- one HCl molecule on free-standing trigonal-prismatic (1H) monolayer MoS₂ with a vacancy cluster of one Mo and all six surrounding S, physisorbed: RPBE-D3(0) on r²SCAN+rVV10 geometries (remark: the molecule can also react with the sheet) total magnetization 6 Bohr magnetons
- Ga dangling bond (backed by two As and one O) with added Cl near the interface of Al2O3 on Ga-terminated GaAs(001), 0.7 Å beneath interface 1 in GaAs, upper cation-terminated (001) GaAs–Al₂O₃ interface: DFT-HSE06 (remark: one site in one model; the passivant also bonds to other atoms) M_tot (spin) for charge state 0 0.00 Bohr magnetons, d(Cl–Ga), shortest bond of the Cl atom, q = 0 2.308 angstrom, partial charge of the chlorine atom from intrinsic atomic orbitals, charge state 0 -0.17 e
- oxygen-vacancy–nitrogen complex near the interface of Al₂O₃-capped In₀.₅Ga₀.₅As(110), in amorphous Al₂O₃, 0.3 Å from interface 1, where Al₂O₃ meets the top (110) surface of In₀.₅Ga₀.₅As: DFT-HSE06 (remark: one site in one model) M_tot (spin) for charge state +2 1 Bohr magnetons, d(N–Al), shortest bond of the N atom, q = +2 1.884 angstrom, partial charge of the nitrogen atom from intrinsic atomic orbitals, charge state +2 -0.91 e, Hirshfeld spin on the main spin-bearing atom, As, q = +2 0.70 Bohr magnetons
- V_O carrying 2 extra H atoms near the HfO₂/Si(001) heterointerface, 6.5 Å deep in a-HfO₂ from interface 1 (top (001) surface of Si): DFT-HSE06 (remark: one site in one model) M_tot (spin) for charge state 0 0.00 Bohr magnetons
- an O vacancy with added Cl near the interface of monoclinic HfO2(001) on amorphous SiO2, 0.2 Å into the monoclinic HfO2 from interface 1: DFT-HSE06 (remark: one site in one model; the defect moves or rebonds away from this site; its depth differs with its charge) M_tot (spin) for charge state 0 1 Bohr magnetons, d(Cl–Si), shortest bond of the Cl atom, q = 0 2.053 angstrom, partial charge of the chlorine atom from intrinsic atomic orbitals, charge state 0 -0.14 e, Hirshfeld spin on the main spin-bearing atom, Hf, q = 0 0.36 Bohr magnetons
- interstitial H near the interface of Si3N4 on Si(111), 0.1 Å into the amorphous Si3N4 from interface 2, bonded to 1 N at charge +1, bonded to 1 Si at charge -1: DFT-HSE06 (remark: one site in one model) M_tot (spin) for charge state -1 0.00 Bohr magnetons, d(H–Si), shortest bond of the H atom, q = -1 1.521 angstrom, partial charge of the hydrogen atom from intrinsic atomic orbitals, charge state -1 -0.20 e
- O dangling bond (backed by two Hf) with Cl in place of the O near the interface of amorphous HfO2 on monolayer MoS2, 1.2 Å into the a-HfO₂ from interface 1: HSE06+D3(BJ) (remark: one site in one model) M_tot (spin) for charge state 0 0.00 Bohr magnetons, d(Cl–Hf), shortest bond of the Cl atom, q = 0 2.504 angstrom, partial charge of the chlorine atom from intrinsic atomic orbitals, charge state 0 -0.35 e
- N vacancy near the interface of SiO2 on Si3N4 (model 2), layer: amorphous Si₃N₄, distance from interface 2: 2.2 Å, bonded atoms: 3 Si: DFT-HSE06 (remark: one site in one model) M_tot (spin) for charge state -1 0.00 Bohr magnetons, shortest distance between Si atoms on opposite sides of the vacancy, charge state -1 2.39 angstrom
- O_i point defect near the interface of a-Al₂O₃ on a-InGaZnO₄, 1.5 Å into the amorphous InGaZnO4 from interface 2, bonded to 1 In + 2 O at charge +2, bonded to 1 Al + 1 Ga + 1 In + 1 Zn at charge -2: DFT-HSE06 (remark: one site in one model) M_tot (spin) for charge state 0 0.00 Bohr magnetons, nearest-neighbor distance of the O atom, to O, charge state 0 1.456 angstrom, partial charge of the oxygen atom from intrinsic atomic orbitals, charge state 0 -0.56 e
- O-decorated V_N near the interface between Si₃N₄ and the polar GaN surfaces, 6.0 Å from the Si₃N₄/N-face GaN(0001̄) interface (interface 2), on the GaN side: DFT-HSE06 (remark: one site in one model) M_tot (spin) for charge state +1 0.00 Bohr magnetons, d(O–Ga), shortest bond of the O atom, q = +1 2.003 angstrom, partial charge of the oxygen atom from intrinsic atomic orbitals, charge state +1 -0.70 e
- near-interface N vacancy in Al₂O₃/Al₀.₂₅Ga₀.₇₅N(0001), 3.5 Å into the Al₀.₂₅Ga₀.₇₅N from interface 2 (N-face (0001̄) Al₀.₂₅Ga₀.₇₅N against Al₂O₃), site bonded to 4 Ga: DFT-HSE06 (remark: one site in one model) M_tot (spin) for charge state 0 1 Bohr magnetons, shortest distance between Ga atoms on opposite sides of the vacancy, charge state 0 2.89 angstrom, Hirshfeld spin on the main spin-bearing atom, Ga, q = 0 0.15 Bohr magnetons
- O_i near the interfaces of the HfO₂/SiO₂/Si(110) stack, in amorphous SiO₂, 0.7 Å from interface 1 (SiO₂ on the top Si(110) surface), bonded to 2 Si for q = 0 and 2 Si for q = -2: DFT-HSE06 (remark: one site in one model; the defect moves or rebonds away from this site) M_tot (spin) for charge state 0 0.00 Bohr magnetons, d(O–Si), shortest bond of the O atom, q = 0 1.651 angstrom, partial charge of the oxygen atom from intrinsic atomic orbitals, charge state 0 -0.91 e
- indium on the hafnium site near the interface of a-HfO₂ on a-InGa₃Zn₂O₈, layer: amorphous HfO₂, distance from interface 2: 5.7 Å, bonded atoms: 7 O: DFT-HSE06 (remark: one site in one model) M_tot (spin) for charge state 0 1 Bohr magnetons, d(In–O), shortest bond of the In atom, q = 0 2.043 angstrom, partial charge of the indium atom from intrinsic atomic orbitals, charge state 0 1.19 e, Hirshfeld spin on the main spin-bearing atom, O, q = 0 0.66 Bohr magnetons
- Mg on Ga's site with added H near the interface of Al2O3 on GaN(0001), 6.2 Å from the Al₂O₃/Ga-face GaN(0001) interface (interface 1), on the GaN side: DFT-HSE06 (remark: one site in one model) M_tot (spin) for charge state 0 0.00 Bohr magnetons
- an O vacancy near the interface of orthorhombic HfO2(100) on amorphous Al2O3, 2.8 Å into the orthorhombic HfO2 from interface 2, at a site bonded to 4 Hf: DFT-HSE06 (remark: one site in one model) M_tot (spin) for charge state -2 0.00 Bohr magnetons, shortest distance between Hf atoms on opposite sides of the vacancy, charge state -2 3.00 angstrom
- Ni/β-antimonene (adatom on a free-standing monolayer): DFT-HSE06 (remark: such sites, shapes and spins missed their lab check) total spin moment, charge state -1 1 Bohr magnetons, nearest-neighbour Ni–Sb distance in charge state -1 2.53 angstrom, QB(Ni) at q = -1 -0.32 e
- nitrogen-vacancy–hydrogen complex near the interface of Al₂SiO₅-capped GaN(0001), 0.8 Å from the Al₂SiO₅/N-face GaN(0001̄) interface (interface 2), on the GaN side: DFT-HSE06 (remark: one site in one model; its depth differs with its charge) M_tot (spin) for charge state 0 0.00 Bohr magnetons, d(H–Si), shortest bond of the H atom, q = 0 1.451 angstrom, partial charge of the hydrogen atom from intrinsic atomic orbitals, charge state 0 -0.22 e
- H_i point defect near the interface of a-HfO₂ on a-In₂O₃, amorphous In₂O₃ layer, 4.9 Å away from interface 1, bonded to 1 oxygen when the charge is +1 and to 1 indium when it is -1: DFT-HSE06 (remark: one site in one model) M_tot (spin) for charge state -1 0.00 Bohr magnetons, d(H–In), shortest bond of the H atom, q = -1 1.850 angstrom, partial charge of the hydrogen atom from intrinsic atomic orbitals, charge state -1 -0.19 e
- a regular Zn atom (as a self-trapping site) near the interface of amorphous Al2O3 on amorphous InGaZn4O7, 3.5 Å into the amorphous InGaZn4O7 from interface 2, at a site bonded to 4 O: DFT-HSE06 (remark: one site in one model) M_tot (spin) for charge state 0 0.00 Bohr magnetons
- Si-site Hf near the boundary between SiO₂ and polar-face 4H-SiC, 2.5 Å into the amorphous SiO2 from interface 2, the C face, (000-1), of 4H-SiC against SiO2, at a site bonded to 1 C + 3 O: DFT-HSE06 (remark: one site in one model; its rebonding leaves an atom further out short of a bond) M_tot (spin) for charge state +2 0.00 Bohr magnetons, d(Hf–O), shortest bond of the Hf atom, q = +2 1.903 angstrom, partial charge of the hafnium atom from intrinsic atomic orbitals, charge state +2 1.70 e
- O vacancy with 2 F atoms added near the interface between orthorhombic Hf₀.₅Zr₀.₅O₂(100) and amorphous Al₂O₃, 0.7 Å into the a-Al₂O₃ from interface 1: DFT-HSE06 (remark: one site in one model) M_tot (spin) for charge state 0 0.00 Bohr magnetons
- interstitial O near the interface of Hf0.5Zr0.5O2/SiO2 on Si(001), 0.6 Å into the Si from interface 1, the upper (001) face of Si against SiO2, bonded to 2 Si at charge 0, bonded to 2 Si at charge -2: DFT-HSE06 (remark: one site in one model; its rebonding leaves an atom further out short of a bond; its depth differs with its charge) M_tot (spin) for charge state -1 1 Bohr magnetons, d(O–Si), shortest bond of the O atom, q = -1 1.607 angstrom, partial charge of the oxygen atom from intrinsic atomic orbitals, charge state -1 -0.93 e, Hirshfeld spin on the main spin-bearing atom, Si, q = -1 0.50 Bohr magnetons
- O_i point defect near the interface of a-ZrO₂ on a-Al₂O₃, 5.3 Å inward from interface 1 in amorphous ZrO₂, bonded to 1 O + 2 Zr at q = +2 and to 3 Zr at q = -2: DFT-HSE06 (remark: one site in one model; its depth differs with its charge) M_tot (spin) for charge state -1 1 Bohr magnetons, d(O–Zr), shortest bond of the O atom, q = -1 2.162 angstrom, partial charge of the oxygen atom from intrinsic atomic orbitals, charge state -1 -0.62 e, Hirshfeld spin on the main spin-bearing atom, O, q = -1 0.49 Bohr magnetons
- Ga vacancy with added 2 H near the interface of SiO2 on the polar faces of GaN, 3.3 Å from the SiO₂/Ga-face GaN(0001) interface (interface 1), on the GaN side: DFT-HSE06 (remark: one site in one model) M_tot (spin) for charge state -1 0.00 Bohr magnetons
- O_i point defect near the interface of a-HfO₂ on a-In₃GaZn₂O₈, d = 1.4 Å from interface 2 (a-HfO₂ side), Hf_2O_1 neighbour shell at q = 0, Hf_2Zn_1 at q = -2: DFT-HSE06 (remark: one site in one model; the defect moves or rebonds away from this site) M_tot (spin) for charge state -2 0.00 Bohr magnetons, d(O–Zn), shortest bond of the O atom, q = -2 2.043 angstrom, partial charge of the oxygen atom from intrinsic atomic orbitals, charge state -2 -0.90 e
- an O vacancy with added H and NH2 near the interface of SiO2 on Si(001) (model 2), 0.8 Å into the Si from interface 1: DFT-HSE06 (remark: one site in one model) M_tot (spin) for charge state 0 0.00 Bohr magnetons
- O interstitial near the a-Al₂O₃/β-Ga₂O₃(2̄01) interface, 0.7 Å into the β-Ga2O3 from interface 1, bonded to 1 Al + 1 Ga + 1 O at charge +1, bonded to 3 Al at charge -2: DFT-HSE06 (remark: one site in one model; the defect moves or rebonds away from this site; its depth differs with its charge) M_tot (spin) for charge state -1 1 Bohr magnetons, d(O–Al), shortest bond of the O atom, q = -1 1.778 angstrom, partial charge of the oxygen atom from intrinsic atomic orbitals, charge state -1 -0.84 e, Hirshfeld spin on the main spin-bearing atom, O, q = -1 0.71 Bohr magnetons
- Se vacancy (V_Se) close to the interface between amorphous Al₂O₃ and the underlying monolayer WSe₂, depth 1.6 Å in the WSe₂ monolayer from interface 1, 3 W neighbours: HSE06+D3(BJ) (remark: one site in one model) M_tot (spin) for charge state -2 0.00 Bohr magnetons, shortest distance between W atoms on opposite sides of the vacancy, charge state -2 2.83 angstrom
- Ge on Si's site near the interface of pseudomorphic Si0.5Ge0.5 on Si(001), 2.0 Å into the Si from interface 1, at a site bonded to 4 Si: DFT-HSE06 (remark: one site in one model) M_tot (spin) for charge state 0 0.00 Bohr magnetons, d(Ge–Si), shortest bond of the Ge atom, q = 0 2.393 angstrom, partial charge of the germanium atom from intrinsic atomic orbitals, charge state 0 -0.09 e